Simulation summary

We ran HSE06 on r2SCAN geometries on an O atom (bonded to 2 Ga and 1 Zn; 3.30 Å from the defect) at an O vacancy holding one H (charge -1; as H on metal; the missing O was bonded to 2 In and 2 Zn; nearest metals In at 2.2 Å, In at 2.3 Å, Zn at 2.4 Å, Ga at 2.9 Å and Zn at 3.0 Å) in amorphous InGaZnO_x (In/Ga/Zn molar ratio 2/1/3) (remark: such values missed their lab check; a learned potential made the glass; it may ionize in a larger cell; metals trap two of the electrons, and in HSE06 such forms are almost never as stable as charge +1) and found that its C_Q(¹⁷O) is 5.69 MHz.
When cleavage through a sheet of Sb on Al sites in the (111) plane of aluminium [Fm-3m, no. 225] (Sb coverage 3.63 atoms nm⁻² or 1 per 4 primitive 1×1 cells of the plane, no net cell charge, cut through a 2.30 Å interlayer gap, Sb embedded in the bulk before separation) is calculated with r²SCAN (remark: estimated from the stress that remains), the sheet-normal dilatation is 0.33 Å.